Simulation summary

compound	symmetry	method	result
rhombohedral CaSn6Sr	#166	r2SCAN meta-GGA	imaginary dielectric function ε2 (interband only) at 0.5 eV 82; imaginary dielectric function ε2 (interband only) at 0.75 eV 68; imaginary dielectric function ε2 (interband only) at 1 eV 69; imaginary dielectric function ε2 (interband only) at 1.25 eV 59; imaginary dielectric function ε2 (interband only) at 1.5 eV 46; imaginary dielectric function ε2 (interband only) at 2 eV 28
ScRu2Sn	P4/mmm	r2SCAN meta-GGA	imaginary dielectric function ε2 (interband only) at 0.5 eV 30; imaginary dielectric function ε2 (interband only) at 0.75 eV 8.1; imaginary dielectric function ε2 (interband only) at 1 eV 4.7; imaginary dielectric function ε2 (interband only) at 1.25 eV 7.9; imaginary dielectric function ε2 (interband only) at 1.5 eV 13; imaginary dielectric function ε2 (interband only) at 2 eV 14
cubic LaMg2Zn	#216	r2SCAN meta-GGA	imaginary dielectric function ε2 (interband only) at 3 eV 9.4; imaginary dielectric function ε2 (interband only) at 5 eV 5.7
tetragonal Al4Au3Ca2In	#115	r2SCAN meta-GGA	imaginary dielectric function ε2 (interband only) at 0.5 eV 80; imaginary dielectric function ε2 (interband only) at 0.75 eV 34; imaginary dielectric function ε2 (interband only) at 1 eV 24; imaginary dielectric function ε2 (interband only) at 1.25 eV 19; imaginary dielectric function ε2 (interband only) at 1.5 eV 15; imaginary dielectric function ε2 (interband only) at 2 eV 13
tetragonal Fe2NbNi	#123	r2SCAN meta-GGA	imaginary dielectric function ε2 (interband only) at 3 eV 29; imaginary dielectric function ε2 (interband only) at 5 eV 9.6
tetragonal AgIn3Y	#107	r2SCAN meta-GGA	imaginary dielectric function ε2 (interband only) at 0.5 eV 54; imaginary dielectric function ε2 (interband only) at 0.75 eV 48; imaginary dielectric function ε2 (interband only) at 1 eV 34; imaginary dielectric function ε2 (interband only) at 1.25 eV 27; imaginary dielectric function ε2 (interband only) at 1.5 eV 36; imaginary dielectric function ε2 (interband only) at 2 eV 30
tetragonal CrFe	#129	r2SCAN meta-GGA	imaginary dielectric function ε2 (interband only) at 0.5 eV 21; imaginary dielectric function ε2 (interband only) at 0.75 eV 25; imaginary dielectric function ε2 (interband only) at 1 eV 27; imaginary dielectric function ε2 (interband only) at 1.25 eV 25; imaginary dielectric function ε2 (interband only) at 1.5 eV 32; imaginary dielectric function ε2 (interband only) at 2 eV 32
tetragonal Al8Fe4Sm	#139	r2SCAN meta-GGA	imaginary dielectric function ε2 (interband only) at 0.5 eV 58; imaginary dielectric function ε2 (interband only) at 0.75 eV 36; imaginary dielectric function ε2 (interband only) at 1 eV 31; imaginary dielectric function ε2 (interband only) at 1.25 eV 26; imaginary dielectric function ε2 (interband only) at 1.5 eV 23; imaginary dielectric function ε2 (interband only) at 2 eV 18
Y2Ni4AlGe3	P-4m2	r2SCAN meta-GGA	imaginary dielectric function ε2 (interband only) at 0.5 eV 77; imaginary dielectric function ε2 (interband only) at 0.75 eV 40; imaginary dielectric function ε2 (interband only) at 1 eV 24; imaginary dielectric function ε2 (interband only) at 1.25 eV 16; imaginary dielectric function ε2 (interband only) at 1.5 eV 12; imaginary dielectric function ε2 (interband only) at 2 eV 12
rhombohedral AuGaPd2Sc4	#166	r2SCAN meta-GGA	imaginary dielectric function ε2 (interband only) at 0.5 eV 86; imaginary dielectric function ε2 (interband only) at 0.75 eV 36; imaginary dielectric function ε2 (interband only) at 1 eV 16; imaginary dielectric function ε2 (interband only) at 1.25 eV 9.7; imaginary dielectric function ε2 (interband only) at 1.5 eV 7.5; imaginary dielectric function ε2 (interband only) at 2 eV 7.7
orthorhombic RhSi2Ti	#62	r2SCAN meta-GGA	imaginary dielectric function ε2 (interband only) at 3 eV 18; imaginary dielectric function ε2 (interband only) at 5 eV 11
trigonal silicon monotelluride (SiTe)	#164	r2SCAN+rVV10	imaginary dielectric function ε2 (interband only) at 0.5 eV 16; imaginary dielectric function ε2 (interband only) at 0.75 eV 24; imaginary dielectric function ε2 (interband only) at 1 eV 23; imaginary dielectric function ε2 (interband only) at 1.25 eV 14; imaginary dielectric function ε2 (interband only) at 1.5 eV 12; imaginary dielectric function ε2 (interband only) at 2 eV 39
Rb4Ag3Cl10	I4/mmm	r2SCAN+rVV10	imaginary dielectric function ε2 (interband only) at 3 eV 0.19; imaginary dielectric function ε2 (interband only) at 5 eV 0.03
trigonal AuNi2Te3	#164	r2SCAN meta-GGA	imaginary dielectric function ε2 (interband only) at 0.5 eV 37; imaginary dielectric function ε2 (interband only) at 0.75 eV 42; imaginary dielectric function ε2 (interband only) at 1 eV 39; imaginary dielectric function ε2 (interband only) at 1.25 eV 39; imaginary dielectric function ε2 (interband only) at 1.5 eV 43; imaginary dielectric function ε2 (interband only) at 2 eV 24
rhombohedral Al2C2NTi5	#166	r2SCAN meta-GGA	imaginary dielectric function ε2 (interband only) at 0.5 eV 49; imaginary dielectric function ε2 (interband only) at 0.75 eV 28; imaginary dielectric function ε2 (interband only) at 1 eV 25; imaginary dielectric function ε2 (interband only) at 1.25 eV 23; imaginary dielectric function ε2 (interband only) at 1.5 eV 21; imaginary dielectric function ε2 (interband only) at 2 eV 18
hexagonal Ca3Mg	#194	r2SCAN meta-GGA	imaginary dielectric function ε2 (interband only) at 0.5 eV 100; imaginary dielectric function ε2 (interband only) at 0.75 eV 41; imaginary dielectric function ε2 (interband only) at 1 eV 22; imaginary dielectric function ε2 (interband only) at 1.25 eV 11; imaginary dielectric function ε2 (interband only) at 1.5 eV 6.9; imaginary dielectric function ε2 (interband only) at 2 eV 3.8
monoclinic Ba4I4S	#12	r2SCAN+rVV10	imaginary dielectric function ε2 (interband only) at 0.5 eV 9.2; imaginary dielectric function ε2 (interband only) at 0.75 eV 5.5; imaginary dielectric function ε2 (interband only) at 1 eV 7.5; imaginary dielectric function ε2 (interband only) at 1.25 eV 4.0; imaginary dielectric function ε2 (interband only) at 1.5 eV 2.0; imaginary dielectric function ε2 (interband only) at 2 eV 0.91
Mg4Pd3Ga	P4/mmm	r2SCAN meta-GGA	imaginary dielectric function ε2 (interband only) at 3 eV 8.2; imaginary dielectric function ε2 (interband only) at 5 eV 4.3
monoclinic Al2Pd8Ti	#12	r2SCAN meta-GGA	imaginary dielectric function ε2 (interband only) at 3 eV 13; imaginary dielectric function ε2 (interband only) at 5 eV 5.6
orthorhombic BiHf5	#65	r2SCAN meta-GGA	imaginary dielectric function ε2 (interband only) at 0.5 eV 72; imaginary dielectric function ε2 (interband only) at 0.75 eV 51; imaginary dielectric function ε2 (interband only) at 1 eV 38; imaginary dielectric function ε2 (interband only) at 1.25 eV 32; imaginary dielectric function ε2 (interband only) at 1.5 eV 26; imaginary dielectric function ε2 (interband only) at 2 eV 20
orthorhombic Au4InZn2	#63	r2SCAN meta-GGA	imaginary dielectric function ε2 (interband only) at 0.5 eV 152; imaginary dielectric function ε2 (interband only) at 0.75 eV 73; imaginary dielectric function ε2 (interband only) at 1 eV 39; imaginary dielectric function ε2 (interband only) at 1.25 eV 29; imaginary dielectric function ε2 (interband only) at 1.5 eV 28; imaginary dielectric function ε2 (interband only) at 2 eV 18
Ba2MgZnSb4	I-4m2	r2SCAN+rVV10	imaginary dielectric function ε2 (interband only) at 0.5 eV 8.0; imaginary dielectric function ε2 (interband only) at 0.75 eV 8.2; imaginary dielectric function ε2 (interband only) at 1 eV 5.9; imaginary dielectric function ε2 (interband only) at 1.25 eV 3.5; imaginary dielectric function ε2 (interband only) at 1.5 eV 2.8; imaginary dielectric function ε2 (interband only) at 2 eV 3.8
cubic Fe2GaRh	#216	r2SCAN meta-GGA	imaginary dielectric function ε2 (interband only) at 3 eV 19; imaginary dielectric function ε2 (interband only) at 5 eV 7.9
tetragonal AgB2Rh5Y2	#127	r2SCAN meta-GGA	imaginary dielectric function ε2 (interband only) at 3 eV 12; imaginary dielectric function ε2 (interband only) at 5 eV 10